First-principles data

Compound	Symmetry	Method	Result
La2Ni2Ga intermetallic	Cmmm, no. 65	r2SCAN	shortest Ni–Ni distance 2.47 Å; Ni–Ga nearest-neighbor distance 2.74 Å; La–Ni nearest-neighbor distance 2.93 Å
LaCuAl intermetallic	C2/m, no. 12	r2SCAN	imaginary part of the interband dielectric function at 3 eV 12; imaginary part of the interband dielectric function at 5 eV 7.0
Sr2PdAg3Zn4 intermetallic	P-4m2, no. 115	r2SCAN	resistivity × MFP, worst axis 24.2 ×10⁻¹⁶ Ω m²
PaCrAl intermetallic	C2/m, no. 12	r2SCAN	imaginary part of the interband dielectric function at 0.5 eV 48; imaginary part of the interband dielectric function at 0.75 eV 44; imaginary part of the interband dielectric function at 1 eV 56; imaginary part of the interband dielectric function at 1.25 eV 44; imaginary part of the interband dielectric function at 1.5 eV 36; imaginary part of the interband dielectric function at 2 eV 26
Mg2TaMoO6 (magnesium tantalum molybdenum oxide)	R3, no. 146	r2SCAN+U	11 component of the elastic stiffness tensor in Voigt notation 310 GPa; 12 component of the elastic stiffness tensor in Voigt notation 130 GPa; 13 component of the elastic stiffness tensor in Voigt notation 124 GPa; 33 component of the elastic stiffness tensor in Voigt notation 278 GPa; 44 component of the elastic stiffness tensor in Voigt notation 108 GPa; 14 component of the elastic stiffness tensor in Voigt notation -7.8 GPa
Ni8PdPt6 intermetallic	C2/m, no. 12	r2SCAN	mean Bader charge on nickel atoms 0.34 e; mean Bader charge on palladium atoms -0.07 e; mean Bader charge on platinum atoms -0.44 e
Ni3Bi2Te2 (nickel bismuth telluride)	C2/m, no. 12	r2SCAN+rVV10	3d-projected local density of states at the Fermi level per eV per nickel atom 0.59; 6s-projected local density of states at the Fermi level per eV per bismuth atom 0.014; 6p-projected local density of states at the Fermi level per eV per bismuth atom 0.48; 5s-projected local density of states at the Fermi level per eV per tellurium atom 0.017; 5p-projected local density of states at the Fermi level per eV per tellurium atom 0.48
La2Co intermetallic	C2/m, no. 12	r2SCAN+rVV10	formation energy per atom 0.02 eV atom⁻¹